DFT results

crystal, system, functional, remark, "activation energy of diffusion for the defect in the +2 charge state, 100–400 °C [eV]", "common logarithm of the pre-exponential diffusion constant D₀ in cm² s⁻¹, charge state +2, 100 to 400 °C"
an O vacancy in amorphous InGaZnO4 of low density (5.53 g/cm³), 168-atom sample no. 8, HSE06 (relaxed in HSE06) + transition-state theory with r2SCAN prefactors, a learned potential made the glass; not checked against measurements, 1.22, -2.7